Relaxed structures from a DFT study of Ti(NMe2)4 adsorbed on bare Al(111)

They can include metastable forms and reference structures, such as a clean host or a free molecule. Learned potentials proposed many of the starting structures, and made any amorphous part.

A slab (Al64C8H24N4Ti), relaxed in r2SCAN+rVV10 with the first 32 atoms held:
101
Lattice="11.281 0 0 -5.6405 9.7697 0 0 0 31" pbc="T T F"
Al 0 1.628 5
Al 2.82 1.628 5
Al 5.641 1.628 5
Al 8.461 1.628 5
Al -1.41 4.071 5
Al 1.41 4.071 5
Al 4.23 4.071 5
Al 7.051 4.071 5
Al -2.82 6.513 5
Al 0 6.513 5
Al 2.82 6.513 5
Al 5.641 6.513 5
Al -4.23 8.956 5
Al -1.41 8.956 5
Al 1.41 8.956 5
Al 4.23 8.956 5
Al 1.41 0.814 7.303
Al 4.23 0.814 7.303
Al 7.051 0.814 7.303
Al 9.871 0.814 7.303
Al 0 3.257 7.303
Al 2.82 3.257 7.303
Al 5.641 3.257 7.303
Al 8.461 3.257 7.303
Al -1.41 5.699 7.303
Al 1.41 5.699 7.303
Al 4.23 5.699 7.303
Al 7.051 5.699 7.303
Al -2.82 8.141 7.303
Al 0 8.141 7.303
Al 2.82 8.141 7.303
Al 5.641 8.141 7.303
Al 0 0.001 9.605
Al 5.618 0.01 9.596
Al 8.445 0.001 9.595
Al 7.034 2.449 9.605
Al 1.398 2.466 9.611
Al 4.218 2.482 9.612
Al 9.86 2.454 9.595
Al 0.016 4.922 9.643
Al 5.599 4.876 9.604
Al 8.441 4.898 9.589
Al -4.228 7.336 9.588
Al -1.378 7.31 9.625
Al 1.387 7.293 9.644
Al 4.205 7.326 9.607
Al -2.825 9.766 9.594
Al 2.842 4.872 9.722
Al -0.027 1.627 11.895
Al 2.807 1.639 11.863
Al 8.44 1.634 11.923
Al 5.599 1.664 11.903
Al -1.443 4.079 11.865
Al 6.999 4.088 11.892
Al -2.815 6.514 11.887
Al 5.63 6.527 11.851
Al -4.235 8.963 11.921
Al -1.409 8.951 11.897
Al 1.381 8.97 11.87
Al 4.226 8.972 11.894
Al 1.371 4.07 11.992
Al 2.81 6.541 11.995
Al 4.142 4.123 12.474
Al 0.026 6.496 12.475
N 4.06 4.232 14.435
N 0.099 6.409 14.442
H 1.261 2.326 14.509
H 2.915 8.304 14.528
H -1.035 4.619 14.643
H 5.19 6.024 14.623
H 3.379 2.23 14.658
H 6.147 4.532 14.73
H -1.989 6.113 14.736
H 0.791 8.408 14.661
Ti 2.074 5.323 14.765
H 5.106 2.454 14.948
H -0.938 8.196 14.941
C 5.187 4.999 14.997
C -1.03 5.647 15.008
C 4.115 2.911 15.085
C 0.049 7.733 15.086
H -0.162 2.468 15.542
C 0.931 2.592 15.513
C 3.233 8.036 15.535
H 4.327 8.153 15.574
N 1.306 3.948 15.852
N 2.848 6.68 15.87
H 5.128 5.026 16.088
H -0.972 5.63 16.101
H 1.366 1.871 16.222
H 3.922 3.001 16.161
H 0.235 7.646 16.163
H 2.797 8.758 16.241
C 0.88 4.247 17.207
C 3.27 6.375 17.225
H -0.166 3.946 17.356
H 0.95 5.312 17.431
H 3.197 5.31 17.443
H 4.316 6.674 17.377
H 1.483 3.699 17.947
H 2.666 6.922 17.965

A slab (Al64C8H24N4Ti), relaxed in r2SCAN+rVV10 with the first 32 atoms held:
101
Lattice="11.281 0 0 -5.6405 9.7697 0 0 0 31" pbc="T T F"
Al 0 1.628 5
Al 2.82 1.628 5
Al 5.641 1.628 5
Al 8.461 1.628 5
Al -1.41 4.071 5
Al 1.41 4.071 5
Al 4.23 4.071 5
Al 7.051 4.071 5
Al -2.82 6.513 5
Al 0 6.513 5
Al 2.82 6.513 5
Al 5.641 6.513 5
Al -4.23 8.956 5
Al -1.41 8.956 5
Al 1.41 8.956 5
Al 4.23 8.956 5
Al 1.41 0.814 7.303
Al 4.23 0.814 7.303
Al 7.051 0.814 7.303
Al 9.871 0.814 7.303
Al 0 3.257 7.303
Al 2.82 3.257 7.303
Al 5.641 3.257 7.303
Al 8.461 3.257 7.303
Al -1.41 5.699 7.303
Al 1.41 5.699 7.303
Al 4.23 5.699 7.303
Al 7.051 5.699 7.303
Al -2.82 8.141 7.303
Al 0 8.141 7.303
Al 2.82 8.141 7.303
Al 5.641 8.141 7.303
Al 1.389 2.442 9.578
Al 7.05 2.44 9.6
Al 9.867 2.437 9.608
Al 4.212 2.453 9.591
Al -2.821 4.925 9.627
Al -0.009 4.925 9.608
Al 2.813 4.891 9.594
Al 5.63 4.902 9.602
Al -4.223 7.332 9.626
Al 1.373 7.307 9.618
Al 4.218 7.34 9.601
Al -2.813 9.747 9.603
Al -0.043 9.743 9.625
Al 2.8 9.757 9.622
Al 5.63 9.768 9.599
Al -1.391 7.345 9.814
Al 2.8 1.635 11.845
Al -0.016 1.617 11.909
Al 5.613 1.627 11.872
Al 8.443 1.603 11.947
Al -1.424 4.074 11.872
Al 1.406 4.055 11.856
Al 4.225 4.074 11.922
Al 7.032 4.079 11.894
Al 2.805 6.505 11.867
Al 5.626 6.519 11.918
Al -4.244 8.947 11.877
Al 1.31 8.904 11.922
Al 4.207 8.944 11.935
Al -2.802 6.533 12.132
Al -0.023 6.444 12.574
Al -1.478 8.967 12.561
H 5.194 1.278 14.643
H -0.742 4.276 14.62
N 0.186 6.186 14.58
N -1.606 9.281 14.579
H -3.711 9.566 14.599
H 2.295 6.172 14.694
H 2.875 1.273 14.763
H 8.616 4.285 14.841
H 6.892 4.631 14.781
H 1.577 7.775 14.829
H 0.486 9.569 14.848
H 0.991 4.255 14.905
H 6.143 7.016 14.898
C 2.831 0.214 15.049
C 5.178 0.278 15.098
C 0.069 4.817 15.107
C 1.444 6.729 15.111
Ti -1.555 7.235 15.088
C 7.825 4.862 15.316
N -3.192 6.284 15.275
C 6.909 7.022 15.688
H -4.136 8.059 15.925
H 2.76 0.158 16.144
H 5.098 0.401 16.181
H -0.098 4.834 16.192
H 1.476 6.633 16.199
H 7.708 4.516 16.355
H 6.472 6.57 16.589
H 0.642 8.544 16.935
N -1.16 7.427 16.996
H -2.809 6.27 17.631
C -0.05 8.102 17.646
C -1.974 6.829 18.043
H 0.519 7.402 18.277
H -0.41 8.903 18.31
H -1.375 6.143 18.66
H -2.372 7.598 18.723

A slab (Al64C8H24N4Ti), relaxed in rev-vdW-DF2 with the first 32 atoms held:
101
Lattice="11.4311 0 0 -5.7155 9.8996 0 0 0 31.4123" pbc="T T F"
Al 0 1.65 5.066
Al 2.857 1.65 5.066
Al 5.716 1.65 5.066
Al 8.573 1.65 5.066
Al -1.429 4.125 5.066
Al 1.429 4.125 5.066
Al 4.286 4.125 5.066
Al 7.145 4.125 5.066
Al -2.857 6.6 5.066
Al 0 6.6 5.066
Al 2.857 6.6 5.066
Al 5.716 6.6 5.066
Al -4.286 9.075 5.066
Al -1.429 9.075 5.066
Al 1.429 9.075 5.066
Al 4.286 9.075 5.066
Al 1.429 0.825 7.4
Al 4.286 0.825 7.4
Al 7.145 0.825 7.4
Al 10.002 0.825 7.4
Al 0 3.3 7.4
Al 2.858 3.3 7.4
Al 5.716 3.3 7.4
Al 8.573 3.3 7.4
Al -1.429 5.775 7.4
Al 1.429 5.775 7.4
Al 4.286 5.775 7.4
Al 7.145 5.775 7.4
Al -2.857 8.249 7.4
Al 0 8.249 7.4
Al 2.858 8.249 7.4
Al 5.716 8.249 7.4
Al 5.705 0.001 9.726
Al -1.425 2.476 9.726
Al 1.434 2.496 9.745
Al 4.286 2.513 9.733
Al 7.141 2.471 9.737
Al 5.681 4.931 9.722
Al 8.567 4.955 9.715
Al -4.266 7.43 9.714
Al -1.377 7.397 9.743
Al 4.272 7.411 9.74
Al -5.702 9.893 9.737
Al -2.849 9.884 9.722
Al 2.856 9.89 9.729
Al 0.037 4.982 9.769
Al 1.421 7.373 9.772
Al 2.896 4.929 9.875
Al 2.879 1.652 12.024
Al -1.442 4.125 12.019
Al 7.1 4.13 12.049
Al -2.816 6.587 12.044
Al 5.732 6.592 12.002
Al 1.415 9.068 12.032
Al -0.001 1.635 12.061
Al 8.572 1.641 12.098
Al 5.689 1.683 12.064
Al -1.398 9.045 12.058
Al -4.259 9.065 12.094
Al 4.308 9.072 12.064
Al 1.413 4.113 12.181
Al 2.871 6.607 12.191
Al 4.202 4.176 12.668
Al 0.07 6.552 12.665
H 1.343 2.365 14.625
N 4.143 4.288 14.634
N 0.131 6.459 14.639
H 2.971 8.347 14.668
H 3.485 2.268 14.849
H -1 4.653 14.803
H 5.26 6.102 14.778
H 0.813 8.472 14.848
H 6.24 4.611 14.908
H -1.97 6.152 14.91
Ti 2.127 5.374 14.954
H 5.223 2.515 15.137
H -0.93 8.251 15.12
C 5.269 5.077 15.176
C -1.003 5.683 15.187
C 4.218 2.962 15.28
C 0.066 7.791 15.276
C 1.002 2.607 15.641
H -0.099 2.466 15.66
C 3.283 8.103 15.692
H 4.385 8.229 15.739
N 1.36 3.963 16.014
N 2.9 6.75 16.056
H 1.442 1.867 16.341
H 5.219 5.125 16.277
H -0.957 5.65 16.289
H 4.029 3.043 16.367
H 0.244 7.712 16.365
H 2.835 8.848 16.382
C 0.934 4.228 17.38
C 3.302 6.473 17.427
H -0.119 3.917 17.526
H 1 5.295 17.632
H 4.355 6.775 17.591
H 3.225 5.405 17.67
H 1.545 3.66 18.111
H 2.685 7.041 18.153

A slab (Al64C8H24N4Ti), relaxed in vdW-DF2 with the first 32 atoms held:
101
Lattice="11.5698 0 0 -5.7849 10.0198 0 0 0 31.7936" pbc="T T F"
Al 0 1.67 5.128
Al 2.892 1.67 5.128
Al 5.785 1.67 5.128
Al 8.678 1.67 5.128
Al -1.446 4.175 5.128
Al 1.446 4.175 5.128
Al 4.338 4.175 5.128
Al 7.231 4.175 5.128
Al -2.892 6.68 5.128
Al 0 6.68 5.128
Al 2.892 6.68 5.128
Al 5.785 6.68 5.128
Al -4.338 9.185 5.128
Al -1.446 9.185 5.128
Al 1.446 9.185 5.128
Al 4.338 9.185 5.128
Al 1.446 0.835 7.49
Al 4.338 0.835 7.49
Al 7.231 0.835 7.49
Al 10.124 0.835 7.49
Al 0 3.34 7.49
Al 2.892 3.34 7.49
Al 5.785 3.34 7.49
Al 8.678 3.34 7.49
Al -1.446 5.845 7.49
Al 1.446 5.845 7.49
Al 4.338 5.845 7.49
Al 7.231 5.845 7.49
Al -2.892 8.349 7.49
Al 0 8.349 7.49
Al 2.892 8.349 7.49
Al 5.785 8.349 7.49
Al 4.339 2.554 9.841
Al -2.888 5.008 9.839
Al 5.744 4.986 9.831
Al -4.31 7.513 9.832
Al -1.39 7.484 9.839
Al -2.874 10.002 9.838
Al 0.001 10.016 9.85
Al -1.427 2.495 9.86
Al 1.474 2.534 9.891
Al 7.236 2.496 9.866
Al 0.045 5.034 9.86
Al 1.448 7.461 9.862
Al 4.327 7.477 9.884
Al -5.761 10.008 9.867
Al 2.905 9.999 9.863
Al 2.913 5.003 10.052
Al 0.034 1.647 12.247
Al 2.966 1.677 12.195
Al 5.776 1.706 12.222
Al -1.415 4.195 12.177
Al 7.194 4.168 12.206
Al 5.822 6.623 12.174
Al -2.803 6.661 12.194
Al -1.385 9.12 12.206
Al 1.438 9.12 12.194
Al 4.376 9.148 12.243
Al -4.286 9.16 12.243
Al 8.702 1.643 12.274
Al 1.486 4.166 12.436
Al 2.923 6.62 12.468
Al 4.267 4.217 13.094
Al 0.131 6.59 13.055
H 1.342 2.448 15.044
N 0.164 6.524 15.039
N 4.259 4.283 15.069
H 3.099 8.362 15.058
H -0.996 4.727 15.21
H 5.422 6.078 15.221
H 0.856 8.543 15.249
H 3.569 2.266 15.281
H -1.946 6.221 15.33
H 6.367 4.583 15.364
Ti 2.212 5.416 15.417
H -0.88 8.344 15.509
H 5.302 2.471 15.557
C 5.413 5.065 15.622
C -0.991 5.746 15.598
C 4.316 2.931 15.711
C 0.104 7.881 15.674
H -0.075 2.522 16.097
C 1.019 2.645 16.064
C 3.406 8.17 16.085
H 4.5 8.289 16.133
N 1.409 3.997 16.495
N 3.004 6.821 16.518
H 1.458 1.877 16.72
H 5.355 5.121 16.713
H -0.936 5.705 16.69
H 2.959 8.942 16.73
H 4.137 3.006 16.79
H 0.272 7.809 16.755
C 0.986 4.221 17.888
C 3.411 6.602 17.916
H -0.069 3.943 18.022
H 4.465 6.875 18.06
H 1.089 5.267 18.175
H 3.298 5.558 18.207
H 1.576 3.609 18.587
H 2.816 7.22 18.606
